First-principles data

formula & system & theory & remark & result \\
\hline
a-Y$_{2}$Si$_{2}$O$_{7}$ & reaction Y-O + NH3 → Y-NH2 + H-O of one molecule with one Y-O bond, one representative bond of length 2.3 Å between the attacked Y (bound to 7 O) and the departing O (bound to 4 Y, at 98°, 105° and 125° to the bond) & rev-vdW-DF2 on r2SCAN+rVV10 geometries & the same calculation in r2SCAN+rVV10 missed its lab check on reaction energies; a learned potential made the glass; other bonds change too; the search is unsure in glasses with a metal; the attacked bond doesn't fully break & reaction energy (from the free gas and the empty glass, negative if favourable) 1.05 eV \\
elementary step cyclo[CCCH$_{2}$CHCHCHCHCH]* + O* -> cyclo[CCCH$_{2}$CHCCHCHCH]* + OH* on the Rh(100) surface & - & rev-vdW-DF2 & not checked against measurements & reaction energy (each species adsorbed separately) 0.00 eV \\